Calculated properties

Q: What does DFT-r2SCAN give for yttrium platinum phosphide (YPt3P) (space group P4mm)?
A: The 400–700 nm absorption cross section per volume of a sphere in water in the small-particle limit is 17 μm²/μm³ and the 700–1350 nm absorption cross section per volume of a sphere in water in the small-particle limit is 4.5 μm²/μm³.

Task: estimate the DFT-r2SCAN result for HfNb2In intermetallic (space group Imm2).
Answer: 400–700 nm absorption cross section per volume of a sphere in water in the small-particle limit 13 μm²/μm³ and 700–1350 nm absorption cross section per volume of a sphere in water in the small-particle limit 3.9 μm²/μm³

Task: estimate the r2SCAN+rVV10 result for Y4GaI5 (space group C2/m).
Answer: 400–700 nm absorption cross section per volume of a sphere in water in the small-particle limit 14 μm²/μm³ and 700–1350 nm absorption cross section per volume of a sphere in water in the small-particle limit 8.1 μm²/μm³

Task: estimate the DFT-r2SCAN result for lutetium copper oxide (LuCu6O8) (space group Fm-3m).
Answer: 400–700 nm absorption cross section per volume of a sphere in water in the small-particle limit 17 μm²/μm³ and 700–1350 nm absorption cross section per volume of a sphere in water in the small-particle limit 10 μm²/μm³

Q: What does DFT-r2SCAN give for SrMgIn3 intermetallic (space group I-4m2)?
A: The 400–700 nm absorption cross section per volume of a sphere in water in the small-particle limit is 12 μm²/μm³ and the 700–1350 nm absorption cross section per volume of a sphere in water in the small-particle limit is 5.1 μm²/μm³.

Q: What does DFT-r2SCAN give for SnCu2SeS2 (space group Cmc21)?
A: The 400–700 nm absorption cross section per volume of a sphere in water in the small-particle limit is 11 μm²/μm³ and the 700–1350 nm absorption cross section per volume of a sphere in water in the small-particle limit is 3.9 μm²/μm³.

Q: What does DFT-r2SCAN give for ZnHf4C2N (space group R-3m)?
A: The 400–700 nm absorption cross section per volume of a sphere in water in the small-particle limit is 14 μm²/μm³ and the 700–1350 nm absorption cross section per volume of a sphere in water in the small-particle limit is 6.2 μm²/μm³.

Task: estimate the DFT-r2SCAN result for Cu2AuAl intermetallic (space group Pmmn).
Answer: 400–700 nm absorption cross section per volume of a sphere in water in the small-particle limit 24 μm²/μm³ and 700–1350 nm absorption cross section per volume of a sphere in water in the small-particle limit 2.4 μm²/μm³

Task: estimate the r2SCAN+rVV10 result for Ba3P3I2 (space group Pnma).
Answer: 400–700 nm absorption cross section per volume of a sphere in water in the small-particle limit 3.7 μm²/μm³ and 700–1350 nm absorption cross section per volume of a sphere in water in the small-particle limit 2.9 μm²/μm³

Task: estimate the DFT-r2SCAN result for calcium rhodium copper silicide (CaRhCuSi2) (space group I-4m2).
Answer: 400–700 nm absorption cross section per volume of a sphere in water in the small-particle limit 29 μm²/μm³ and 700–1350 nm absorption cross section per volume of a sphere in water in the small-particle limit 5.0 μm²/μm³

Q: What does DFT-r2SCAN give for IrCu2 intermetallic (space group C2/m)?
A: The 400–700 nm absorption cross section per volume of a sphere in water in the small-particle limit is 12 μm²/μm³ and the 700–1350 nm absorption cross section per volume of a sphere in water in the small-particle limit is 3.6 μm²/μm³.

Q: What does DFT-r2SCAN give for TaFeCoSn (space group F-43m)?
A: The 400–700 nm absorption cross section per volume of a sphere in water in the small-particle limit is 6.9 μm²/μm³ and the 700–1350 nm absorption cross section per volume of a sphere in water in the small-particle limit is 1.9 μm²/μm³.

Q: What does DFT-r2SCAN give for YNi6Ga4 (space group P-6m2)?
A: The 400–700 nm absorption cross section per volume of a sphere in water in the small-particle limit is 21 μm²/μm³ and the 700–1350 nm absorption cross section per volume of a sphere in water in the small-particle limit is 4.9 μm²/μm³.

Task: estimate the DFT-r2SCAN result for Pt4GaAl (space group Cmcm).
Answer: 400–700 nm absorption cross section per volume of a sphere in water in the small-particle limit 14 μm²/μm³ and 700–1350 nm absorption cross section per volume of a sphere in water in the small-particle limit 4.4 μm²/μm³

Q: What does DFT-r2SCAN give for BaAg2In9 intermetallic (space group P6/mmm)?
A: The 400–700 nm absorption cross section per volume of a sphere in water in the small-particle limit is 9.8 μm²/μm³ and the 700–1350 nm absorption cross section per volume of a sphere in water in the small-particle limit is 2.0 μm²/μm³.

Task: estimate the DFT-r2SCAN result for cesium osmium rhodium phosphide (CsOsRhP2) (space group I-4m2).
Answer: 400–700 nm absorption cross section per volume of a sphere in water in the small-particle limit 13 μm²/μm³ and 700–1350 nm absorption cross section per volume of a sphere in water in the small-particle limit 2.9 μm²/μm³

Q: What does DFT-r2SCAN give for Sc4OsCd3 intermetallic (space group P4/mmm)?
A: The 400–700 nm absorption cross section per volume of a sphere in water in the small-particle limit is 16 μm²/μm³ and the 700–1350 nm absorption cross section per volume of a sphere in water in the small-particle limit is 8.2 μm²/μm³.

Task: estimate the DFT-r2SCAN result for Sc2MgAg3 intermetallic (space group P4/mmm).
Answer: 400–700 nm absorption cross section per volume of a sphere in water in the small-particle limit 26 μm²/μm³ and 700–1350 nm absorption cross section per volume of a sphere in water in the small-particle limit 7.1 μm²/μm³

Q: What does DFT-r2SCAN give for NpNi4Hg intermetallic (space group F-43m)?
A: The 400–700 nm absorption cross section per volume of a sphere in water in the small-particle limit is 14 μm²/μm³ and the 700–1350 nm absorption cross section per volume of a sphere in water in the small-particle limit is 3.7 μm²/μm³.

Task: estimate the DFT-r2SCAN result for Sc4CoCu2Al (space group R-3m).
Answer: 400–700 nm absorption cross section per volume of a sphere in water in the small-particle limit 18 μm²/μm³ and 700–1350 nm absorption cross section per volume of a sphere in water in the small-particle limit 8.4 μm²/μm³

Task: estimate the DFT-r2SCAN result for ScHfGa2 (space group P4/mmm).
Answer: 400–700 nm absorption cross section per volume of a sphere in water in the small-particle limit 13 μm²/μm³ and 700–1350 nm absorption cross section per volume of a sphere in water in the small-particle limit 7.1 μm²/μm³

Q: What does DFT-r2SCAN give for Y4Ru2In5 intermetallic (space group P2/m)?
A: The 400–700 nm absorption cross section per volume of a sphere in water in the small-particle limit is 21 μm²/μm³ and the 700–1350 nm absorption cross section per volume of a sphere in water in the small-particle limit is 4.6 μm²/μm³.

Task: estimate the DFT-r2SCAN result for BaRhZn2 intermetallic (space group R3m).
Answer: 400–700 nm absorption cross section per volume of a sphere in water in the small-particle limit 22 μm²/μm³ and 700–1350 nm absorption cross section per volume of a sphere in water in the small-particle limit 6.8 μm²/μm³

Task: estimate the DFT-r2SCAN result for full-Heusler MnCo2Si.
Answer: 400–700 nm absorption cross section per volume of a sphere in water in the small-particle limit 6.7 μm²/μm³ and 700–1350 nm absorption cross section per volume of a sphere in water in the small-particle limit 9.8 μm²/μm³

Task: estimate the DFT-r2SCAN result for SrC8 (space group Fddd).
Answer: 400–700 nm absorption cross section per volume of a sphere in water in the small-particle limit 66 μm²/μm³ and 700–1350 nm absorption cross section per volume of a sphere in water in the small-particle limit 8.8 μm²/μm³

Q: What does r2SCAN+rVV10 give for TbPo (space group Fm-3m)?
A: The 400–700 nm absorption cross section per volume of a sphere in water in the small-particle limit is 21 μm²/μm³ and the 700–1350 nm absorption cross section per volume of a sphere in water in the small-particle limit is 17 μm²/μm³.

Task: estimate the DFT-r2SCAN result for silver manganese sulfide (AgMn2S4) (space group Fd-3m).
Answer: 400–700 nm absorption cross section per volume of a sphere in water in the small-particle limit 16 μm²/μm³ and 700–1350 nm absorption cross section per volume of a sphere in water in the small-particle limit 11 μm²/μm³

Task: estimate the DFT-r2SCAN result for Sc4RhPd2In (space group R-3m).
Answer: 400–700 nm absorption cross section per volume of a sphere in water in the small-particle limit 23 μm²/μm³ and 700–1350 nm absorption cross section per volume of a sphere in water in the small-particle limit 7.8 μm²/μm³

Task: estimate the DFT-r2SCAN result for YMg3Zn8 intermetallic (space group R3m).
Answer: 400–700 nm absorption cross section per volume of a sphere in water in the small-particle limit 9.2 μm²/μm³ and 700–1350 nm absorption cross section per volume of a sphere in water in the small-particle limit 2.8 μm²/μm³

Task: estimate the DFT-r2SCAN result for YScPdPt (space group Amm2).
Answer: 400–700 nm absorption cross section per volume of a sphere in water in the small-particle limit 19 μm²/μm³ and 700–1350 nm absorption cross section per volume of a sphere in water in the small-particle limit 7.1 μm²/μm³

Task: estimate the r2SCAN+rVV10 result for silver telluride (Ag2Te3) (space group Immm).
Answer: 400–700 nm absorption cross section per volume of a sphere in water in the small-particle limit 34 μm²/μm³ and 700–1350 nm absorption cross section per volume of a sphere in water in the small-particle limit 1.3 μm²/μm³

Task: estimate the DFT-r2SCAN result for MgRhZn4 intermetallic (space group Pmma).
Answer: 400–700 nm absorption cross section per volume of a sphere in water in the small-particle limit 15 μm²/μm³ and 700–1350 nm absorption cross section per volume of a sphere in water in the small-particle limit 3.9 μm²/μm³